Computed values

rhodium germanide (Rh2Ge) [Fm-3m] / DFT-r2SCAN / shear modulus μ 43 GPa / Young's modulus 121 GPa
Ti-Nb-Mo compound TiNbMo [Fmm2] / r2SCAN+rVV10 / shear modulus μ 44 GPa / Young's modulus 121 GPa
silver titanium fluoride (AgTiF6) [P-1] / DFT-r2SCAN / shear modulus μ 14 GPa / Young's modulus 35 GPa
Zr4Rh2N [Fd-3m] / DFT-r2SCAN / shear modulus μ 66 GPa / Young's modulus 176 GPa
strontium hafnium vanadium nitride (Sr8Hf7VN16) [C2/m] / DFT-PBEsol / shear modulus μ 121 GPa / Young's modulus 292 GPa
Y-Co-Ga compound YCoGa [Pnma] / DFT-r2SCAN / shear modulus μ 48 GPa / Young's modulus 121 GPa
bismuth selenide (Bi2Se) [P-3m1] / r2SCAN+rVV10 / shear modulus μ 20 GPa / Young's modulus 50 GPa
K2TeO3 (potassium tellurite) [P-3] / DFT-r2SCAN / shear modulus μ 15 GPa / Young's modulus 38 GPa
GeS3 [P21/m] / r2SCAN+rVV10 / shear modulus μ 12 GPa / Young's modulus 30 GPa
Ti-Cr-Co compound Ti6CrCo5 [Cmmm] / DFT-r2SCAN / shear modulus μ 86 GPa / Young's modulus 219 GPa
Ni3Zn [Pm-3m] / r2SCAN+rVV10 / shear modulus μ 80 GPa / Young's modulus 211 GPa
Pd-Cu-Zn compound PdCuZn3 [Pnma] / DFT-r2SCAN / shear modulus μ 42 GPa / Young's modulus 114 GPa
Ti4CO [I-4m2] / DFT-r2SCAN / shear modulus μ 103 GPa / Young's modulus 258 GPa
lanthanum nickel germanide (LaNiGe2) [Cmcm] / r2SCAN+rVV10 / shear modulus μ 58 GPa / Young's modulus 148 GPa
AlAsCdTe [R3m] / r2SCAN+rVV10 / shear modulus μ 25 GPa / Young's modulus 66 GPa
bismuth indium selenide (BiInSe) [Pnma] / r2SCAN+rVV10 / shear modulus μ 17 GPa / Young's modulus 42 GPa